Task: estimate the r2SCAN+U result for MnMoO3(SeO3)·H2O in P-1, no. 2.
Answer: vibrational free energy (50 K) 109 meV/atom, vibrational free energy (100 K) 107 meV/atom, vibrational free energy (200 K) 97 meV/atom, vibrational free energy (298 K) 81 meV/atom, vibrational free energy (600 K) -1 meV/atom and vibrational free energy (1000 K) -160 meV/atom

Q: What does DFT-r2SCAN give for CrON in C2/m, no. 12?
A: The vibrational free energy (50 K) is 90 meV/atom, the vibrational free energy (100 K) is 90 meV/atom, the vibrational free energy (200 K) is 86 meV/atom, the vibrational free energy (298 K) is 77 meV/atom, the vibrational free energy (600 K) is 18 meV/atom and the vibrational free energy (1000 K) is -112 meV/atom.

Task: estimate the DFT-r2SCAN result for K3Tm(PO4)2 in P21/m, no. 11.
Answer: vibrational free energy (50 K) 76 meV/atom, vibrational free energy (100 K) 74 meV/atom, vibrational free energy (200 K) 63 meV/atom, vibrational free energy (298 K) 45 meV/atom, vibrational free energy (600 K) -46 meV/atom and vibrational free energy (1000 K) -219 meV/atom

Task: estimate the r2SCAN+rVV10 result for Ba3Se2S in Immm, no. 71.
Answer: vibrational free energy (50 K) 19 meV/atom, vibrational free energy (100 K) 13 meV/atom, vibrational free energy (200 K) -15 meV/atom, vibrational free energy (298 K) -54 meV/atom, vibrational free energy (600 K) -219 meV/atom and vibrational free energy (1000 K) -498 meV/atom

Task: estimate the DFT-r2SCAN result for AgBiIn4S8 in R3m, no. 160.
Answer: vibrational free energy (50 K) 32 meV/atom, vibrational free energy (100 K) 27 meV/atom, vibrational free energy (200 K) 6 meV/atom, vibrational free energy (298 K) -25 meV/atom, vibrational free energy (600 K) -163 meV/atom and vibrational free energy (1000 K) -405 meV/atom

Q: What does DFT-r2SCAN give for SrGeIrO6 in P-31c, no. 163?
A: The vibrational free energy (50 K) is 70 meV/atom, the vibrational free energy (100 K) is 68 meV/atom, the vibrational free energy (200 K) is 59 meV/atom, the vibrational free energy (298 K) is 42 meV/atom, the vibrational free energy (600 K) is -43 meV/atom and the vibrational free energy (1000 K) is -211 meV/atom.

Task: estimate the DFT-r2SCAN result for U2SiO8·2H2O in Fddd.
Answer: vibrational free energy (50 K) 128 meV/atom, vibrational free energy (100 K) 126 meV/atom, vibrational free energy (200 K) 116 meV/atom, vibrational free energy (298 K) 100 meV/atom, vibrational free energy (600 K) 21 meV/atom and vibrational free energy (1000 K) -132 meV/atom

Task: estimate the DFT-r2SCAN result for Ca4GeSi in R-3m.
Answer: vibrational free energy (50 K) 30 meV/atom, vibrational free energy (100 K) 26 meV/atom, vibrational free energy (200 K) 8 meV/atom, vibrational free energy (298 K) -22 meV/atom, vibrational free energy (600 K) -156 meV/atom and vibrational free energy (1000 K) -393 meV/atom